We ran PET-OMat-S (machine-learned potential) on Si$_{7}$Ge$_{3}$Sn$_{4}$ (space group No. 44) and found that its formation energy from the elements is 0.12 eV per atom.
We ran MACE-MPA-0 (machine-learned potential) on MgAg4Cd2Sn (space group R-3m) and found that its formation energy from the elements is -0.08 eV per atom.
When trigonal SnZrHfO₆ (space group P3m1) is calculated with SevenNet-0 (machine-learned potential), the formation energy from the elements is -2.75 eV per atom.
When Li2VSe2 (space group I222) is calculated with DFT-PBEsol, the formation energy from the elements is -0.80 eV per atom.
We ran SevenNet-0 (machine-learned potential) on AuIn2 (space group I4/mmm) and found that its formation energy from the elements is -0.10 eV per atom. Experimentally, AuIn2 (Fm-3m) has a formation enthalpy of -18 kcal/mol (298.15 K).
We ran MACE-MPA-0 (machine-learned potential) on Cd$_{2}$Zn$_{6}$S$_{5}$Se$_{3}$ (space group No. 156) and found that its formation energy from the elements is -0.72 eV per atom.
We ran LAK on Ta3NbAl8 (space group P3m1) (remark: doubtful: it includes the strain energy of another functional's geometry) and found that its formation energy from the elements is -0.33 eV per atom.
When SnSiO$_{4}$ (space group No. 3) is calculated with DFT-PBEsol, the formation energy from the elements is -2.07 eV per atom.
When PbSnBi$_{2}$ (space group No. 156) is calculated with DFT-PBE, the formation energy from the elements is 0.08 eV per atom.
When 6H-SiC (initial structure: P63mc, variant 1) is calculated with revPBE+D3(BJ) (remark: doubtful: it includes the strain energy of another functional's geometry), the formation energy from the elements is -0.36 eV per atom. As measured, SiC (P63mc) has a formation enthalpy of -65.2 kJ/mol, or -0.338 eV/atom (6H, 298 K).
When CaSrTi$_{2}$O$_{6}$ (space group No. 123) is calculated with revTPSS (remark: doubtful: it includes the strain energy of another functional's geometry), the formation energy from the elements is -3.16 eV per atom.
We ran PET-MAD-S 1.6 (machine-learned potential) on SnBr2 (space group Pnma) (remark: doubtful: it includes the strain energy of another functional's geometry) and found that its formation energy from the elements is -0.93 eV per atom. As measured, it has a formation enthalpy of -265.8 kJ/mol (298 K).